Computed values

DFT-HSE06 run on L12 Pd3V, +0.8% equibiaxial strain in (111) (remark: not the ground state) finished: softest optical mode frequency at q = 0 (negative if unstable) = 118.7 cm^-1
HISS run on Mg2CdS2Se in R3m, pressure: 4 GPa finished: softest optical mode frequency at q = 0 (negative if unstable) = 42.26 cm^-1
DFT-r2SCAN run on SnPd in P6_3/mmc finished: softest optical mode frequency at q = 0 (negative if unstable) = 104.4 cm^-1
DFT-HSE06 run on SnNiLuLi in F-43m finished: softest optical mode frequency at q = 0 (negative if unstable) = 147.0 cm^-1